* TiSrSiO5 (C2/c): a symmetry test for piezoelectricity abs(d_33) 0.0 pC/N, maximum thickness-mode coupling k_t² for longitudinal bulk acoustic waves 0.0 %, d_33,max 0.0 pC/N, highest longitudinal piezoelectric stress constant 0.00 C/m2, maximum e31,f 0.00 C/m2, largest g_33 over all crystal orientations 0 mV m/N
* Hg(OH)F (mercury(II) hydroxide fluoride) (Pmn2_1): r²SCAN+rVV10, for one domain at 0 K abs(d_33) 9.0 pC/N
* RbHClF (Ima2): r²SCAN, for one domain at 0 K abs(d_33) 28.5 pC/N
* KHCO3 (P1): r²SCAN, for one domain at 0 K abs(d_33) 3.5 pC/N
* CaSrIBr3 (P2_1): r²SCAN+rVV10, for one domain at 0 K abs(d_33) 0.0 pC/N
* niobium vanadium oxide NbVO5 (P4): r²SCAN, for one domain at 0 K abs(d_33) 22.9 pC/N
* rubidium lithium chloride RbLiCl2 (P3_121): r²SCAN, for one domain at 0 K abs(d_33) 0.0 pC/N
* Ta3Rb4SbO12 (Pm): r²SCAN, for one domain at 0 K abs(d_33) 42.5 pC/N
* Na3PSe2S2 (Fmm2): r²SCAN+rVV10, for one domain at 0 K abs(d_33) 7.6 pC/N
* barium bismuth vanadium oxide Ba2BiVO6 (Cmc2_1): r²SCAN, for one domain at 0 K abs(d_33) 2.2 pC/N
* Na2Sr2Ti4VSi2O16(PO4) (Pc): r²SCAN, for one domain at 0 K abs(d_33) 1.2 pC/N
* sodium barium cobalt hydride NaBaCoH6 (P4/nmm): a symmetry test for piezoelectricity abs(d_33) 0.0 pC/N, maximum thickness-mode coupling k_t² for longitudinal bulk acoustic waves 0.0 %, d_33,max 0.0 pC/N, highest longitudinal piezoelectric stress constant 0.00 C/m2, maximum e31,f 0.00 C/m2, largest g_33 over all crystal orientations 0 mV m/N
* rhombohedral sodium niobate (R3c): r²SCAN+rVV10, for one domain at 0 K abs(d_33) 15.3 pC/N
* BiCa4SbO (I4mm): r²SCAN, for one domain at 0 K abs(d_33) 30.3 pC/N
* holmium copper tin chloride HoCuSnCl6 (R3): PBEsol, for one domain at 0 K abs(d_33) 31.2 pC/N
* cubic cesium tin bromide: a symmetry test for piezoelectricity abs(d_33) 0.0 pC/N, maximum thickness-mode coupling k_t² for longitudinal bulk acoustic waves 0.0 %, d_33,max 0.0 pC/N, highest longitudinal piezoelectric stress constant 0.00 C/m2, largest g_33 over all crystal orientations 0 mV m/N, hydrostatic piezoelectric strain constant 0.0 pC/N
* RbPbF3 (R3c): r²SCAN, for one domain at 0 K abs(d_33) 11.6 pC/N
* Sr2OF2 (P3m1): r²SCAN, for one domain at 0 K abs(d_33) 33.8 pC/N
* wurtzite lithium iodide: r²SCAN, for one domain at 0 K abs(d_33) 12.4 pC/N
* Li2Ti2O5 (lithium dititanate) (Ccc2): r²SCAN, for one domain at 0 K abs(d_33) 6.2 pC/N
* Li2HfWO6 (R3): r²SCAN, for one domain at 0 K abs(d_33) 5.0 pC/N
* Li2SrSiO4 (lithium strontium orthosilicate) (P3_121): r²SCAN, for one domain at 0 K abs(d_33) 0.0 pC/N
* KSbP2Se6 (P21): r²SCAN+rVV10, for one domain at 0 K abs(d_33) 0.0 pC/N
* KTa4O9F3 (P213): PBEsol, for one domain at 0 K abs(d_33) 0.0 pC/N